DFT results

an isolated pair of neutral Cr and Te atoms, lowest electronic state found, spin-unrestricted
functional: scalar-relativistic r²SCAN
net number of unpaired spins (1.5 Å apart): 6
net number of unpaired spins (1.6 Å apart): 4
net number of unpaired spins (1.8 Å apart): 4

reaction Ru(EtCp)(dmpd)* → Ru(cyclo[C(CHCH3)CHCHCHCH])(dmpd)* + H* on Ru(0001) precovered with 1.3 dmpd per nm², 1.59 nm² cell, dmpd: 2,4-dimethylpentadienyl
functional: optB88-vdW//rev-vdW-DF2
remark: the same calculation in rev-vdW-DF2 missed its lab check on clean surfaces' barriers; any barrier to entering the layer is left out
energy of the transition state relative to the gas-phase reactant: -0.64 eV

hexagonal ZnO [P6_3mc], P_O at the (10-10) IDB* inversion domain boundary, charge -1
functional: PBEsol on r²SCAN geometries
remark: not checked against measurements
segregation energy (on the site nearest the fault plane, negative if bound): 0.075 eV
segregation energy (on the lowest site near the fault, negative if bound): -0.020 eV

Al-substituted rutile TiO2 (8-f.u. supercell, 2 Al_Ti, 1 oxygen vacancy), lowest arrangement found, (101) film at -2% biaxial strain, space group P1
functional: r²SCAN+rVV10
remark: not checked against measurements
computed band gap: 2.62 eV

pair of neutral Mn and As atoms in vacuum, lowest electronic state found, the interaction energy over the bare nuclei's repulsion
functional: scalar-relativistic r²SCAN
remark: not checked against measurements
screening function (2 Å apart): -0.000225
screening function (2.2 Å apart): -0.000331

In2O3 in the amorphous state, defect-free, quenched sample 2
functional: HSE06 ΔSCF on r²SCAN geometries
remark: such values missed their lab check; a learned potential made the glass
change in the mean binding-energy difference O 1s less In 3d (relative to crystalline In2O3): -0.14 eV

gaseous PF2Cl⁺, doublet, cation of: chlorodifluorophosphine
functional: ωB97X-D3(BJ)
Hirshfeld charge on the P atom: 0.72 e
Hirshfeld charge on each F atom: 0.01 e
Hirshfeld charge on the Cl atom: 0.26 e
Hirshfeld spin population on the P atom: 0.62
Hirshfeld spin population on each F atom: 0.09
Hirshfeld spin population on the Cl atom: 0.20

bare NiSi (010) substrate (Pnma axes, b < a, c), Br atom (bonded to Si of the surface) of reacted SiBr4 (split into Br3Si (on Ni and Si) and Br (on Si)), coverage 0.89 per nm²
functional: r²SCAN ΔSCF on r²SCAN+rVV10 geometries
remark: its lab check passed, but had no case like this; the thin slab distorts; the surface is metastable, as it has a lower form; other products may be lower
core-level Br 3d5/2 binding energy (from the Fermi level, calibrated to one measured line): 68.83 eV

amorphous indium gallium oxide (In:Ga = 1:2 in atomic ratio) with interstitial oxygen, at a site where it rests at charge 0 as a peroxide ion, with O bonded to Ga at 1.83 Å, In at 2.26 Å, and O bonded to In at 2.14 Å, In at 2.45 Å
functional: DD-PBE0
remark: a learned potential made the glass; not checked against measurements, and a related check on crystals missed; a single hole may be bound too weakly; one site in one model; includes a lasting rearrangement of the glass
effective correlation energy U: -0.68 eV

La-doped m-Hf0.75Zr0.25O2 (P21/c), 12.5 cat% La, with 3.12% compensating O vacancies, stress-free, one quasi-random Hf21Zr7La4O62 cell
functional: DFT-LDA
remark: not checked against measurements
mean optical permittivity: 4.99

near-interface Si dangling bond with three N back-bonds at Si3N4 on both polar faces of GaN, 1.0 Å into the amorphous Si3N4 from interface 2, the N face, (000-1), of GaN against Si3N4, total charge 0, reaction: Si• + H2S → Si-SH + H
functional: DFT (r2SCAN)
remark: one path at one site in one model; the bonds that change differ from those named; the end was held apart, and is no minimum; the path dips below its end; not checked against measurements
energy of the final state relative to the neutral dangling bond alone and H2S in the gas: 1.36 eV

hexagonal Si3N4 [P6_3/m], β-Si3N4-type structure, in shear on (10-10) along [-12-10], other stresses relaxed
functional: DFT (PBEsol)
remark: past the peak, where the crystal may have given way
true shear stress (at 24.9% shear strain): 18.9 GPa

AlCpCl adsorbed on Al/Ir-terminated IrAl(110)
functional: rev-vdW-DF2
shortest bond from adsorbate Al to surface Ir: 2.52 Å
shortest bond from adsorbate Al to surface Al: 2.56 Å
shortest bond from adsorbate C to surface Ir: 2.22 Å
shortest bond from adsorbate C to surface Al: 2.32 Å
longest C-C bond length within the adsorbate: 1.52 Å
Al-C bond length within the adsorbate: 2.18 Å

gas-phase ligand exchange between TaBr5 and SiH2Cl2 to form TaBr4Cl and SiH2BrCl
functional: PBE0-D3(BJ)//ωB97X-D3(BJ)
remark: not checked against measurements
reaction enthalpy at 298 K: 2.1 kJ/mol

Si2Cl6 adsorbed on hydroxylated α-cristobalite SiO2(101) with 4.9 single Si–OH groups per nm², coverage 0.61 per nm², intact
functional: r²SCAN+rVV10
shortest nonbonded distance from adsorbate Cl to surface H: 2.64 Å
largest change in Si-Si bond length on adsorption: 0.032 Å
largest change in Si-Cl bond length on adsorption: 0.019 Å

gaseous Ni(PMe3)⁻, doublet, in loosely held pieces, anion of: (trimethylphosphine)nickel
functional: ωB97X-D3(BJ)
zero-point energy: 3.096 eV